Task: estimate the HSE06@PBE result for PbHgTe2 [R3m].
Answer: calculated bandgap 0.73 eV

Q: What does SCAN give for Zr2Ti2NbN5 [C2/m, No. 12] (biaxially strained by -3% in the (001) plane, cell otherwise fixed)?
A: The calculated bandgap is 0.00 eV.

Q: What does DFT (LDA) give for zinc-blende aluminium phosphide (-0.8% axial strain in the [110] direction)?
A: The calculated bandgap is 1.38 eV.
As measured, unstrained AlP (F-43m) has a band gap of 2.45 eV (300 K, indirect).

Q: What does HSE06@PBE give for PbSnS2 [P2_1/m, No. 11]?
A: The calculated bandgap is 1.09 eV.
Experimentally, PbSnS2 (Pnma) has an optical gap of 1.05 eV.

Task: estimate the B3LYP result for rhombohedral BaTiO3 [R3m] (at 15 GPa).
Answer: calculated bandgap 3.64 eV
When BaTiO3 (perovskite, P4mm) at ambient pressure is measured, the band gap is 3.22 eV.

Task: estimate the AM05 result for RbF [Pm-3m].
Answer: calculated bandgap 5.89 eV
Measurements on RbF (rock salt, Fm-3m) find a band gap of 10.3 eV (mostly low-temperature values).

Q: What does revTPSS give for LuYAl2O6 [Fm-3m, No. 225] (at a pressure of 8 GPa)?
A: The calculated bandgap is 3.02 eV.

Q: What does hybrid DFT (HSE06) give for ordered Ga0.6Al0.4Sb [R3m, No. 160]?
A: The calculated bandgap is 1.12 eV.
In the lab, Ga0.6Al0.4Sb (alloy, F-43m) shows a band gap of 1.16 eV (300 K, cast ingot, p-type 8.6e17 to 2.8e18 cm-3, optical).